GGA-PBEsol run on anatase TiO2 with 1 Bi for Ti and 1 F for O in 16 formula units, lowest arrangement found, stress-free, space group Pm, the ideal anatase cell's axes a ≤ b (remark: the same calculation in PBEsol on the r2SCAN+rVV10 structure missed its lab check; functionals give different space groups) finished: electronic dielectric constant along a = 6.68, b-axis optical permittivity = 6.38, clamped-ion dielectric constant in the c direction = 6.12
PBEsol on r²SCAN+rVV10 geometries run on (La, Sb) co-doped rutile TiO2 with 1 La and 1 Sb on Ti sites in 16 formula units, space group P1, lowest-energy configuration sampled, fully relaxed at zero pressure, a ≤ b in the parent rutile frame (remark: this method missed its lab check; the rutile cell is partly reconstructed; the rutile cell can't hold a distortion that may lower it) finished: electronic dielectric constant along a = 6.64, b-axis optical permittivity = 6.68, clamped-ion dielectric constant in the c direction = 7.67
GGA-PBEsol run on halite-structure MgO with 2 Ga plus 2 Li on the Mg sublattice, 16 formula units per cell, stress-free P4/mmm structure, most stable ordering found, pseudocubic frame with a ≤ b ≤ c (remark: the same calculation in PBEsol on the r2SCAN+rVV10 structure missed its lab check) finished: electronic dielectric constant along a = 3.38, b-axis optical permittivity = 3.35, clamped-ion dielectric constant in the c direction = 3.35
LDA run on perovskite BaZrO3 with 1 Ga for Zr and 1 Ta for Zr in 8 formula units, lowest arrangement found, stress-free, space group P4/m, pseudocubic axes a ≤ b ≤ c (remark: the same calculation in PBEsol on the r2SCAN+rVV10 structure missed its lab check) finished: electronic dielectric constant along a = 4.95, b-axis optical permittivity = 4.95, clamped-ion dielectric constant in the c direction = 4.98
GGA-PBEsol run on rutile TiO2 with 2 Sc for Ti and 1 O vacancy in 24 formula units, lowest arrangement found, stress-free, space group P1, the ideal rutile cell's axes a ≤ b (remark: the same calculation in PBEsol on the r2SCAN+rVV10 structure missed its lab check) finished: electronic dielectric constant along a = 6.63, b-axis optical permittivity = 6.61, clamped-ion dielectric constant in the c direction = 7.88
PBEsol on r²SCAN+rVV10 geometries run on perovskite CaTiO3/CaZrO3 (110) superlattice, 1/1 cation-layer repeat, stress σ = 0, SG P21/c, axes apc ≤ bpc (remark: this method missed its lab check) finished: electronic dielectric constant along a = 5.21, b-axis optical permittivity = 5.16, clamped-ion dielectric constant in the c direction = 4.86
LDA run on (Zn, Ta) co-doped rutile TiO2 with 2 Zn and 4 Ta on Ti sites in 12 formula units, lowest arrangement found, stress-free, space group Cmmm, the ideal rutile cell's axes a ≤ b (remark: the same calculation in PBEsol on the r2SCAN+rVV10 structure missed its lab check) finished: electronic dielectric constant along a = 6.50, b-axis optical permittivity = 6.50, clamped-ion dielectric constant in the c direction = 6.96
GGA-PBEsol run on perovskite-phase SrZrO3 with 2 scandium substituted for zirconium and 1 oxygen vacancy for every 8 formula units, most stable of the arrangements considered, mechanically free, symmetry Pm, pseudocubic a, b, c from shortest to longest (remark: the same calculation in PBEsol on the r2SCAN+rVV10 structure missed its lab check) finished: electronic dielectric constant along a = 4.52, b-axis optical permittivity = 4.55, clamped-ion dielectric constant in the c direction = 4.56
LDA run on perovskite KTaO3 with 2 K replaced by Na in a supercell of 8 formula units, single SQS realization in space group P4/mmm, no external stress, a ≤ b ≤ c in the pseudocubic frame (remark: the same calculation in PBEsol on the r2SCAN+rVV10 structure missed its lab check) finished: electronic dielectric constant along a = 5.41, b-axis optical permittivity = 5.41, clamped-ion dielectric constant in the c direction = 5.41
LDA run on perovskite BaZrO3 supercell of 8 formula units with 1 Zr replaced by Al and 1 H added interstitially, most favorable arrangement found, cell and ions relaxed, space group P1, referred to pseudo-cubic axes a ≤ b ≤ c (remark: the same calculation in PBEsol on the r2SCAN+rVV10 structure missed its lab check) finished: electronic dielectric constant along a = 4.82, b-axis optical permittivity = 4.83, clamped-ion dielectric constant in the c direction = 4.79
GGA-PBEsol run on a (111) superlattice of rock-salt MgO and ZnO, 2 and 2 cation planes in turn, stress-free, space group R-3m, pseudocubic axes a ≤ b ≤ c (remark: the same calculation in PBEsol on the r2SCAN+rVV10 structure missed its lab check) finished: electronic dielectric constant along a = 4.11, b-axis optical permittivity = 4.11, clamped-ion dielectric constant in the c direction = 4.11
PBEsol on r²SCAN+rVV10 geometries run on Zr-doped rock-salt MgO with 2 Mg vacancies (2 Zr for Mg in 16 formula units), stress-free C2/m structure, most stable ordering found, pseudocubic frame with a ≤ b ≤ c (remark: this method missed its lab check) finished: electronic dielectric constant along a = 3.54, b-axis optical permittivity = 3.52, clamped-ion dielectric constant in the c direction = 3.52
LDA run on Ruddlesden-Popper Sr5Ti4O13 with 2 Sr replaced by K and 2 Ti replaced by Ta per 2 formula units, most stable ordering found, fully relaxed to zero stress, space group C2, a ≤ b in the undistorted Ruddlesden-Popper cell (remark: the same calculation in PBEsol on the r2SCAN+rVV10 structure missed its lab check) finished: electronic dielectric constant along a = 5.47, b-axis optical permittivity = 5.47, clamped-ion dielectric constant in the c direction = 5.05
LDA run on rutile TiO2 with 1 Zn for Ti and 1 interstitial Zn in 8 formula units, lowest arrangement found, stress-free, space group Cm, the ideal rutile cell's axes a ≤ b (remark: the same calculation in PBEsol on the r2SCAN+rVV10 structure missed its lab check; functionals give different forms of the rutile cell; the relaxation didn't fully converge) finished: electronic dielectric constant along a = 6.81, b-axis optical permittivity = 6.85, clamped-ion dielectric constant in the c direction = 7.74
GGA-PBEsol run on Ruddlesden-Popper Sr5Ti4O13 with 1 Ca for Sr in 2 formula units, stress-free, space group P1, the ideal Ruddlesden-Popper cell's axes a ≤ b (remark: the same calculation in PBEsol on the r2SCAN+rVV10 structure missed its lab check) finished: electronic dielectric constant along a = 5.85, b-axis optical permittivity = 5.84, clamped-ion dielectric constant in the c direction = 5.66